Simulation summary

| Formula | Space group | Case | Functional | Remark | Formation energy [eV per atom] | expt. |
|---|---|---|---|---|---|---|
| CsLaSnF6 | P321 | - | rSCAN | doubtful: it includes the strain energy of another functional's geometry | -3.5 | - |
| Hf4Ni3P8 | P-4m2 | - | SevenNet-0 (machine-learned potential) | - | -0.9 | - |
| AgCl | P4_2/mnm | - | HSE06 | doubtful: it includes the strain energy of another functional's geometry | -0.6 | AgCl (cubic, Fm-3m): formation enthalpy = -127 kJ/mol (298 K) |
| Zr2NiIr3 | R-3m | - | PET-OMat-S (machine-learned potential) | - | -0.7 | - |
| Ba4SnGeP4 | P2_1 | - | PET-MAD-S 1.6 (machine-learned potential) | - | -1.0 | - |
| YZnPS | R-3m | - | LDA | doubtful: it includes the strain energy of another functional's geometry | -1.2 | - |
| LiMgBN2 | I-4m2 | - | rMS-RPBEl | doubtful: it includes the strain energy of another functional's geometry | -0.8 | - |
| Sc3Si | Pnma | - | PBEsol | - | -0.5 | - |
| La2GaAl5 | Amm2 | - | PET-MAD-S 1.6 (machine-learned potential) | - | -0.5 | - |
| HfVSnS6 | Cm | sheet, 1L | PET-OMat-S+D3(BJ) (machine-learned potential) | - | -0.9 | - |
| Ba2IrO4 | I4/mmm | - | r2SCAN | - | -2.2 | - |
| Sc6P3Sb2Bi | C2/m | - | PET-MAD-S 1.6 (machine-learned potential) | - | -1.3 | - |
| Ca3Ni7SiGe | R3m | - | HSE06 | - | -0.3 | - |
| Sr3V2O8 | R-3m | - | r2SCAN | - | -3.2 | - |
| Cu4In4TeSe3S4 | P1 | - | vdW-DF2 | - | -0.5 | - |
| In2BiSe3S | C2/m | - | SevenNet-0 (machine-learned potential) | - | -0.4 | - |
| Ag2In2SSe3 | C2 | - | HSE06 | - | -0.6 | - |
| Ti3AgAl4 | P2/m | - | LDA | doubtful: it includes the strain energy of another functional's geometry | -0.3 | - |
| NaAgCd2In2S6 | Pm | - | LDA | doubtful: it includes the strain energy of another functional's geometry | -0.7 | - |
| Tl5AgO2S | P4/mmm | - | PBEsol | - | -0.2 | - |
| CaNi4Sb2 | P42/mnm | - | optB88-vdW | doubtful: it includes the strain energy of another functional's geometry | -0.3 | - |
| Be2HgZnS4 | Cm | - | PBEsol | - | -0.7 | - |
| LaPt2Zn2 | I4/mmm | - | PBEsol | - | -0.8 | - |
| Cs2ZnSnSe4 | I-42m | - | WC | doubtful: it includes the strain energy of another functional's geometry | -0.8 | - |